Calculated properties

DFT (r2SCAN) predicts that GaAgBa2 (space group P4/mmm, tetragonal) has a reflectance (450 nm) of 53 %, a reflectance (550 nm) of 40 %, a reflectance (633 nm) of 49 % and a reflectance (650 nm) of 52 %.
r2SCAN+U predicts that MoSnBiO6 (space group P42nm, tetragonal) has a volume of 13.2 Å³/atom.